Simulation summary

Within r²SCAN+rVV10, a 6-atom Ni cluster on the bare GaN(10-10) surface (lowest form found, unreacted with the surface) (remark: this method missed its lab check; the flat form isn't level) is found to have an energy to split into supported clusters of 4 and 2 atoms of 1.24 eV.

Within r²SCAN+rVV10, Zn_6/θ-TaN(0001):NH (1 ML, on the next N sites) (lowest form found, unreacted with the surface) (remark: this method missed its lab check; includes a change of depth between the clusters; a larger cell may hold a lower, longer shape; the program warned about an electronic state; the slab's magnetism may be an artefact; an idealized termination) is found to have an energy to split into supported clusters of 4 and 2 atoms of 1.78 eV.